DFT results

formula  space group  case  method  remark  formation energy [eV]
arsenic monosulfide  No. 12  neutral fluorine in an interstitial position (F_i), As-rich limit, 36-atom supercell  rVV10  -  -2.78
Ru5CoAl6  No. 123  neutral vacant ruthenium site (Va_Ru) (site 2 of 3), 24 atoms per supercell, pure elements as reference  r²SCAN  -  1.64
Sc3Ni4Ge4  No. 71  neutral nickel antisite on the germanium site (Ni_Ge) (9-fold site), 33 atoms per supercell, pure elements as reference  DFT-LDA  doubtful: it includes the strain energy of another functional's geometry  1.77
NbPd5Zn  No. 123  neutral palladium antisite on the zinc site (Pd_Zn), 28 atoms per supercell, pure elements as reference  PET-MAD-S 1.6 (machine-learned potential)  -  1.61
LaPt2AlSi  No. 129  neutral vacant platinum site (Va_Pt) (4-fold site), 40 atoms per supercell, pure elements as reference  r2SCAN+SOC  -  1.76
CaIrPtSi2  No. 129  neutral platinum antisite on the iridium site (Pt_Ir), 30 atoms per supercell, pure elements as reference  r²SCAN  -  -0.03
ZrPtAl  No. 190  neutral zirconium antisite on the platinum site (Zr_Pt) (next to 6 Al and 3 Zr), 36 atoms per supercell, pure elements as reference  GGA-PBEsol  -  3.83
MgSc3Fe8  No. 160  neutral magnesium antisite on the scandium site (Mg_Sc) (next to 12 Fe, 1 Mg and 3 Sc), 36 atoms per supercell, pure elements as reference  MACE-MPA-0 (machine-learned potential)  -  1.13
manganese thiochromite  No. 2  neutral native manganese interstitial (Mn_i), 28 atoms per supercell, pure elements as reference  DFT-LDA  doubtful: it includes the strain energy of another functional's geometry  0.35
Ta7NbN4  No. 156  neutral vacant tantalum site (Va_Ta) (site 1 of 7), 48 atoms per supercell, pure elements as reference  MACE-MPA-0 (machine-learned potential)  -  2.76
Mg3Y3PdGa2  No. 157  neutral native yttrium interstitial (Y_i), 27 atoms per supercell, pure elements as reference  OFR2  doubtful: it includes the strain energy of another functional's geometry  2.53
Ta4Mn5Al  P4/mmm  neutral Ta vacancy (8-fold site), 40-atom cell, from the pure elements  GGA-PBEsol  -  4.80
Au2Zn3Sn2  No. 194  neutral native gold interstitial (Au_i), 42 atoms per supercell, pure elements as reference  GGA-PBEsol  doubtful: a label or description may not fit the structure that was computed  0.49
Na2YAgI6  No. 146  neutral oxygen in an interstitial position (O_i), 30 atoms per supercell, pure elements as reference  GGA-PBEsol  -  -0.89
VPd2Zn  No. 123  neutral palladium antisite on the zinc site (Pd_Zn), 32 atoms per supercell, pure elements as reference  r2SCAN+SOC  doubtful: it includes the strain energy of another functional's geometry  0.58
La2ScAlO6  No. 146  neutral native oxygen interstitial (O_i), 30 atoms per supercell, pure elements as reference  HSE  doubtful: it includes the strain energy of another functional's geometry  0.55